Q: What does r²SCAN+rVV10 give for C6N6O3 in P21 (+0.75% biaxial strain in the (001) plane)?
A: The energy difference ΔE with respect to the unstrained lattice is 0.073 meV per atom and the direction-averaged in-plane stress σ_ip (positive for tension) is 0.143 GPa.

Task: estimate the CHGNet 0.3.0 (machine-learned potential) result for monoclinic ordered AgCuAl₀.₅In₀.₅GaSe₂Te₂ in C2 (biaxially strained by +1% in the (100) plane).
Answer: energy difference ΔE with respect to the unstrained lattice 0.403 meV per atom and direction-averaged in-plane stress σ_ip (positive for tension) 0.261 GPa

Q: What does GFN1-xTB (tight binding) give for Ti4AlN3 in P63/mmc (+3% biaxial strain in the (10-10) plane)?
A: The energy difference ΔE with respect to the unstrained lattice is 17.14 meV per atom and the direction-averaged in-plane stress σ_ip (positive for tension) is 8.470 GPa.

Q: What does r2SCAN meta-GGA give for orthorhombic PbSeSnTe in Pmm2 (biaxially strained by +2.4% in the (001) plane)?
A: The energy difference ΔE with respect to the unstrained lattice is 9.194 meV per atom and the direction-averaged in-plane stress σ_ip (positive for tension) is 1.929 GPa.